compound & space group & theory & formation enthalpy [eV per atom] \\
\hline
Cr2GaGe & P4/nmm & r2SCAN & 0.00 \\
cubic UOs₃B & Pm3̄m, #221 & PBEsol & -0.09 \\
Fe2PdSn & P3m1 & r2SCAN & -0.16 \\
orthorhombic Al₅Sb₄P & Cmc2₁, #36 & r²SCAN+rVV10 & -0.30 \\